Simulation summary

At the PET-OMat-S (machine-learned potential) level, Ga-site Ge (Ge_Ga) in Ti2Ru3Ga (space group #164) (1 in 6) shows a substitutional energy of -0.41 eV.
According to DFT-r2SCAN, Sn substituting for S (site 7 of 7) in Ag4CdGe2S7 (space group Cc) (1 in 14) has a substitutional energy of 2.03 eV.
At the DFT-PBEsol level, Ni-site Cu (Cu_Ni) in 2H-BaNiO3 (1 in 6) shows a substitutional energy of 2.15 eV.
According to PET-OMat-S (machine-learned potential), Fe-site Ni (Ni_Fe) in Ta2CrFe (space group #225) (1 in 8) has a substitutional energy of 0.33 eV.
At the DFT-r2SCAN level, Mn substituting for Nb in CrTa2NbC4 (space group R3m) (1 in 4) shows a substitutional energy of 2.13 eV.
At the DFT-PBEsol level, C-site B (B_C) in Hf3AlCN (space group #164) (1 in 8) shows a substitutional energy of 1.34 eV.
At the rVV10 level, Bi-site W (W_Bi) in Cu2InBi2Se2O4 (space group #139) (1 in 8) shows a substitutional energy of -0.54 eV.
According to r2SCAN+D3(BJ), As substituting for Te (site 1 of 4) in HfTiSe2Te2 (space group P3m1) (1 in 12) has a substitutional energy of 0.67 eV.
At the PET-OMAD-S (machine-learned potential) level, Ge-site Ag (Ag_Ge) (site 4 of 4) in Ge4SSe3 (space group #4) (1 in 16) (remark: doubtful: it includes the strain energy of another functional's geometry) shows a substitutional energy of 0.69 eV.
At the DFT-HSE06 level, vanadium-site Mn (Mn_V) in NbVP (space group #157) (1 in 9) shows a substitutional energy of 2.14 eV.
According to DFT (LDA), N-site P (P_N) (next to 3 Mg, 1 Ti and 2 Zr) in Mg2ZrTiN4 (space group #10) (1 in 16) (remark: doubtful: it includes the strain energy of another functional's geometry) has a substitutional energy of 4.11 eV.
At the DFT-HSE06 level, Ta-site Zr (Zr_Ta) in L12 TaRh3 (1 in 8) (remark: doubtful: it includes the strain energy of another functional's geometry) shows a substitutional energy of -0.52 eV.